[DFT (r2SCAN)] rhombohedral AgRb5Sb2 (R-3m, rhombohedral), neutral rubidium monovacancy (next to 8 Rb and 6 Sb), 32-atom simulation cell: net spin moment of the cell = 0.998 μB, largest spin moment on one atom = 0.051 μB
[DFT (LDA)] trigonal ordered In0.25Al0.75P0.625As0.375 (P3m1, trigonal), neutral indium on the phosphorus site (site 5 of 5), 48-atom simulation cell (remark: doubtful: the moment doesn't fit the electron count, so bands are partly filled on this k-mesh): net spin moment of the cell = 1.731 μB, largest spin moment on one atom = 0.281 μB
[DFT (PBEsol)] cubic ordered Sr0.25Ca0.75O (Pm-3m, cubic), strontium-site silver, 1 in every 4 substituted: net spin moment of the cell = 1 μB, largest spin moment on one atom = 0.342 μB
[DFT (PBEsol)] monoclinic lithium cobalt phosphate (LiCoPO4) (C2/c, monoclinic), neutral lithium on the phosphorus site, 42-atom simulation cell: net spin moment of the cell = 21.97 μB, largest spin moment on one atom = 2.732 μB
[DFT (LDA)] triclinic K2N2O5 (P1, triclinic), neutral potassium monovacancy (6-fold site), 54-atom simulation cell: net spin moment of the cell = 1 μB, largest spin moment on one atom = 0.106 μB
[r2SCAN+D4] tetragonal ordered K0.5Na0.5AlSi (P4mm, tetragonal), neutral sodium monovacancy, 48-atom simulation cell (remark: doubtful): net spin moment of the cell = 0.498 μB, largest spin moment on one atom = 0.041 μB
[vdW-DF2] beta′-molybdenum(VI) oxide, molybdenum-site lutetium (site 1 of 2), 1 in every 8 substituted: net spin moment of the cell = 3 μB, largest spin moment on one atom = 0.768 μB
[DFT (LDA)] triclinic F6Rb3Rh (P-1, triclinic), neutral rubidium monovacancy (6-fold site), 30-atom simulation cell: net spin moment of the cell = 1 μB, largest spin moment on one atom = 0.262 μB
[DFT (PBEsol)] beta-zinc molybdate, zinc-site manganese, 1 in every 4 substituted: net spin moment of the cell = 5 μB, largest spin moment on one atom = 3.866 μB
[DFT (r2SCAN)] 21R-silicon carbide (R3m, rhombohedral), carbon-site sulfur (site 6 of 7), doped with 4.76% sulfur (remark: doubtful): net spin moment of the cell = 0.249 μB, largest spin moment on one atom = 0.022 μB
[DFT (LDA)] monoclinic Bi2O2S3Sr2 (C2/m, monoclinic), sulfur-site antimony (10-fold site), 1 in every 9 substituted: net spin moment of the cell = 0.993 μB, largest spin moment on one atom = 0.220 μB
[r2SCAN+rVV10] orthorhombic Ag2HgS2Se2Sn (Fmm2, orthorhombic), sulfur-site arsenic, doped with 25% arsenic (remark: doubtful): net spin moment of the cell = 0.000 μB, largest spin moment on one atom = 0.000 μB
[DFT (PBEsol)] monoclinic Ba2Cu2SSe2 (C2/m, monoclinic), copper-site lead, 1 in every 8 substituted (remark: doubtful): net spin moment of the cell = 0.333 μB, largest spin moment on one atom = 0.046 μB
[DFT (PBEsol)] triclinic Al5As3NSb (P1, triclinic), antimony-site silicon, 1 in every 4 substituted (remark: doubtful): net spin moment of the cell = 0.333 μB, largest spin moment on one atom = 0.046 μB
[DFT (LDA)] monoclinic silicon disulfide (SiS2) (P2_1/c, monoclinic), sulfur-site iodine (site 2 of 2), 1 in every 24 substituted: net spin moment of the cell = 1 μB, largest spin moment on one atom = 0.409 μB
[PBEsol+D3(BJ)] Rb2PbZnF6 (Fm-3m), O substituting for F, 1 in 24: net spin moment of the cell = 0.976 μB, largest spin moment on one atom = 0.316 μB
[SCAN+rVV10] ceria (CeO2) (Fm-3m), C substituting for O, 3.85% C: net spin moment of the cell = 2.001 μB, largest spin moment on one atom = 0.740 μB
[DFT (PBEsol)] chalcopyrite AGSe, gallium-site tellurium, doped with 10% tellurium: net spin moment of the cell = 1 μB, largest spin moment on one atom = 0.242 μB
[optB88-vdW] tetragonal strontium orthostannate (Sr2SnO4) (P4_2/ncm, tetragonal), tin-site tungsten, 1 in every 4 substituted: net spin moment of the cell = 1.938 μB, largest spin moment on one atom = 1.334 μB
[MS2] tetragonal ordered Cs0.5K0.5MgSb (P4mm, tetragonal), neutral copper interstitial defect, 24-atom simulation cell: net spin moment of the cell = 0.926 μB, largest spin moment on one atom = 0.119 μB
[DFT (PBEsol)] monoclinic Be2CsI5 (C2, monoclinic), iodine-site sulfur (site 1 of 3), 1 in every 20 substituted: net spin moment of the cell = 1 μB, largest spin moment on one atom = 0.294 μB
[DFT (r2SCAN)] orthorhombic ordered RbCuS0.5Te0.5 (Amm2, orthorhombic), neutral rubidium monovacancy (next to 4 Cu, 4 S and 1 Te), 36-atom simulation cell: net spin moment of the cell = 1 μB, largest spin moment on one atom = 0.069 μB
[DFT (r2SCAN)] monoclinic ordered Cd0.75Zn0.25Se0.5Te0.5 (Pm, monoclinic), neutral cadmium monovacancy (site 3 of 3), 32-atom simulation cell (remark: doubtful: the moment doesn't fit the electron count, so bands are partly filled on this k-mesh): net spin moment of the cell = 1.022 μB, largest spin moment on one atom = 0.153 μB
[r2SCAN+D3(BJ)-ATM] monoclinic I4LiSc (C2/m, monoclinic), iodine-site tellurium (next to 1 Li and 2 Sc), 1 in every 24 substituted: net spin moment of the cell = 1 μB, largest spin moment on one atom = 0.508 μB
[r2SCAN+D4] cubic tribarium silicate (Ba3SiO5) (P-43m, cubic), silicon-site antimony, 1 in every 4 substituted: net spin moment of the cell = 1 μB, largest spin moment on one atom = 0.143 μB
[r2SCAN+D3(BJ)] trigonal In2N3Sc (P-3m1, trigonal), scandium-site magnesium, 1 in every 4 substituted (remark: doubtful): net spin moment of the cell = 0.249 μB, largest spin moment on one atom = 0.042 μB
[AM05] monoclinic BaCl2H2O7 (C2/c, monoclinic), chlorine-site tellurium, 1 in every 4 substituted: net spin moment of the cell = 1 μB, largest spin moment on one atom = 0.180 μB
[DFT (r2SCAN)] monoclinic Bi3Fe4LaO12 (Pm, monoclinic), neutral iron on the bismuth site (site 2 of 3), 40-atom simulation cell: net spin moment of the cell = 45 μB, largest spin moment on one atom = 4.057 μB
[BLYP] wurtzite-stannite copper zinc silicon sulfide, sulfur-site iodine (site 2 of 3), 1 in every 16 substituted: net spin moment of the cell = 1 μB, largest spin moment on one atom = 0.343 μB
[DFT (PBEsol)] monoclinic AtCaHO (C2/m, monoclinic), astatine-site selenium, 1 in every 8 substituted (remark: doubtful): net spin moment of the cell = 0.266 μB, largest spin moment on one atom = 0.077 μB
[DFT (PBEsol)] MgGeAs2 (I-42d), Ti substituting for Mg, 1 in 8: net spin moment of the cell = 2 μB, largest spin moment on one atom = 1.092 μB
[HISS] cubic F6LiScTl2 (Fm-3m, cubic), neutral thallium monovacancy, 40-atom simulation cell (remark: doubtful): net spin moment of the cell = 1 μB